DFT results

| Formula | Space group | Method | Remark | Formation energy from the elements [eV per atom] |
|---|---|---|---|---|
| InGa3As4 | Pmm2 | DFT-r2SCAN | - | -0.4 |
| Ga3AsN2 | Cmc21 | r2SCAN+rVV10 | - | -0.4 |
| In2AlGa2P4As | Cm | PBEsol+D3(BJ) | doubtful: it includes the strain energy of another functional's geometry | -0.3 |
| GaAl3As3Sb | R3m | DFT-PBEsol | - | -0.3 |
| ZrCu2Ga | Fm-3m | SevenNet-0 (machine-learned potential) | - | -0.3 |
| vanadium diphosphide | C2/m | DFT-PBEsol | - | -0.7 |
| Mg2ScTi3C2Sn2 | Fmmm | SevenNet-0 (machine-learned potential) | - | -0.5 |
| Ba2SnGe | Amm2 | r2SCAN+SOC | doubtful: it includes the strain energy of another functional's geometry | -0.8 |